Simulation summary

Formula, Space group, Case, observed, Functional, Remark, Electron affinity [eV]
RbScTe2, R-3m, "(11-20) surface, 6.4 Å film", -, HSE, -, 2.8
ordered MgSe0.5Te0.5, "R-3m, no. 166", "(11-20) slab, 10.0 Å film", -, HSE, -, 4.0
FrCdP, "P4/nmm, no. 129", "(101) slab, 8.0 Å film", -, BEEF-vdW, -, 3.5
BiTeS, "C2/m, no. 12", "(001) slab, 22.5 Å film", -, BLYP, -, 4.0
ordered WSe0.5Te1.5, -, sheet, -, TM, doubtful, 3.8
TlCdSbBr6, "P312, no. 149", "(11-20) slab, 7.1 Å film", -, HISS, -, 3.3
SnGeSeTe, "R3m, no. 160", "(010) slab, 8.3 Å film", -, HSE, -, 3.9
Sn2PtSe6, "R-3, no. 148", "sheet, 1 layer", -, vdW-DF3-opt2, -, 4.9
NbVO5, "P21/m, no. 11", "(010) slab, 7.4 Å film", -, vdW-DF, -, 4.9
lapieite (CuNiSbS3), -, "(001) slab, 12.1 Å film", -, HSE, -, 4.0
Sr3Al2Ge4, "C2/m, no. 12", "(110) slab, 3.9 Å film", -, HSE, -, 2.5
GeSbTe3, "R-3, no. 148", "sheet, 2 layers", -, r2SCAN+D3(BJ)-ATM, -, 4.2
CsRbHCl, "R3m, no. 160", "(11-20) slab, 9.1 Å film", -, HSE12s, -, 0.8
LaAuO, "R-3m, no. 166", "(11-20) slab, 10.1 Å film", -, r²SCAN, -, 2.7
GeSc2Te4, I-4m2, "(100) surface, 8.7 Å film", -, HSE, -, 4.0
germanium monotelluride, "P3m1, no. 156", "sheet, 3 layers", "GeTe (R3m): electron affinity 4.2 eV (2e+20 carriers per cm³, from Al-Al2O3-GeTe junction, tunnelling)", MS0, doubtful, 4.4